Calculated properties

r2SCAN+rVV10 run on GaMe3 adsorbed on fluorinated wurtzite ZnO(0001), with 5.6 bridging F per nm², molecular adsorption, coverage 0.92 nm⁻² (remark: the slab has an unscreened polarization field) finished: shortest bond from adsorbate Ga to surface F = 2.06 Å, largest change in Ga-C bond length on adsorption = 0.044 Å